ordered Ta0.75Nb0.25B (Pm-3m, cubic) by MS-PBEl -> average volume per atom 12.0 Å³ per atom
(100) Ti4NbGa3 surface (I4/mmm, tetragonal), 6.5 Å film by DFT-HSE06 (remark: doubtful: it includes the strain energy of another functional's geometry) -> specific surface energy 2.02 J m-2
(101) CaRhSb2 surface (P4/nmm, tetragonal), 7.9 Å film by DFT-PBEsol -> calculated bandgap energy 0.00 eV
Ga6Al4P8SbAs (Pm) by GFN1-xTB (tight binding) -> VRH shear modulus G 34.18 GPa, Young's modulus (Voigt–Reuss–Hill average) 87.74 GPa, maximum zone-centre phonon frequency ω_max of the modelled cell 397.2 cm^-1, energy relative to the composition-weighted average of Ga3Al2P4As and Ga3Al2P4Sb in their R3m forms -2.615 meV/atom, Poisson's ratio (Voigt–Reuss–Hill average) 0.283, HV (empirical estimate) 5.161 GPa